1. H-terminated Si(110) except at the reaction site, reaction Si2H6(g) → SiH3* + SiH3* (dissociative adsorption) at two top atoms that surface each other across a trough (bare Si and bare Si), surface supercell of 1.25 nm²: transition-state theory on r²SCAN+rVV10 (remark: this method missed its lab check on barriers; a barrierless path may exist) log10 of the number of barrier crossings per second per free site from the gas at 1 Torr, 400 °C 0.3, log10 of the number of barrier crossings per second per free site from the gas at 1 Torr, 600 °C 0.9, log10 of the number of barrier crossings per second per free site from the gas at 1 Torr, 800 °C 1.3, log10 of the number of barrier crossings per second per free site from the gas at 1 Torr, 1000 °C 1.6, log k (base 10, s⁻¹) referenced to the adsorbed state, T = 400 °C 7.9, log k (base 10, s⁻¹) referenced to the adsorbed state, T = 600 °C 8.7
2. amorphous SiO2 with 4.1 F per nm², etch step (*O)SiF3 + FNO(g) → *ONO + SiF4(g) (FNO breaking the last Si-O back bond; once the site has reacted with 1 HF), at the Si that starts bonded to F at 1.56, F at 1.57, F at 1.57 and O at 1.61 Å, whose 1.61 Å bond breaks, 1.45 nm² cell: transition-state theory on r²SCAN+rVV10 (remark: this method missed its lab check on barriers; a lower path may exist; one patch of a glass that a learned potential made; one site of one small amorphous model; the surface is metastable, as it has a lower form) decadic logarithm of the barrier-crossing frequency per vacant site in s⁻¹ from the gas at 1 Torr and 25 °C -1.9, decadic logarithm of the barrier-crossing frequency per vacant site in s⁻¹ from the gas at 1 Torr and 250 °C -0.9, decadic logarithm of the barrier-crossing frequency per vacant site in s⁻¹ from the gas at 1 Torr and 600 °C -0.1, decadic logarithm of the barrier-crossing rate constant in s⁻¹ from the adsorbed state at 25 °C 5.0, decadic logarithm of the barrier-crossing rate constant in s⁻¹ from the adsorbed state at 250 °C 7.2